First-principles data

At the r2SCAN level, the Ni_Cu-N_i pair in Cu in No. 225 (3.14 Å pair in a 108-site cell, 3 host atoms common to both first shells, N–Cu coordination number 6) shows a change in the relaxation volume on pairing of -0.2 Å³, a largest displacement of a host atom of 0.13 Å, a Bader charge of Ni of -0.06 e, a shortest Ni-Cu distance of 2.49 Å, a displacement of Ni off the lattice site of 0.05 Å and a Bader charge of N of -1.20 e.

At the r2SCAN level, the Mo_Ru-H_i pair in Ru in No. 194 (3.57 Å pair in a 96-site cell, 2 host atoms common to both first shells, H–Ru coordination number 6) shows a change in the relaxation volume on pairing of -0.1 Å³, a largest displacement of a host atom of 0.04 Å, a Bader charge of Mo of 0.83 e, a shortest Mo-Ru distance of 2.65 Å, a displacement of Mo off the lattice site of 0.01 Å and a Bader charge of H of -0.20 e.

At the r2SCAN level, the H-O pair, with H interstitial and O substituting off-center for Ni, in NiSi in No. 62 (MnP structure type, 96 lattice sites, pair separation 2.32 Å, no common host nearest neighbours, H with 2 Ni and 1 Si nearest neighbours, O with 3 Si nearest neighbours) shows a change in the relaxation volume on pairing of 0.0 Å³, a largest displacement of a host atom of 0.31 Å, a Bader charge of H of -0.37 e, a shortest H-Ni distance of 1.61 Å, a Bader charge of O of -1.72 e and a shortest O-Si distance of 1.74 Å.

According to r2SCAN, the Mn_Co-O_i pair in Co in No. 225 (1.84 Å pair in a 108-site cell, 3 host atoms common to both first shells, O–Co coordination number 3) has a change in the relaxation volume on pairing of 1.0 Å³, a largest displacement of a host atom of 0.35 Å, a Bader charge of Mn of 0.70 e, a shortest Mn-Co distance of 2.50 Å, a displacement of Mn off the lattice site of 0.04 Å and a Bader charge of O of -1.07 e.